Calculated properties

Q: What does r²SCAN+rVV10 give for a surface Ti atom (bonded to 5 N, and to Si of the adsorbate; 0.1 Å below the adsorbate-free surface's top heavy atom; one of 2 alike) beside the adsorbed product of the step SiCl3* → SiCl2* + Cl* (earlier: Si2Cl6 dissociates at its bond to SiCl3; SiCl3 = trichlorosilyl) on bare TiN(100) (coverage 0.86 per nm²) (remark: the program warned about the relaxation's electronic state; the product may have lower forms)?
A: The shortest Ti–N bond is 1.98 Å, the longest Ti–N bond length is 2.31 Å and the distance from surface Ti to the bonded Si atom of the adsorbate is 2.46 Å.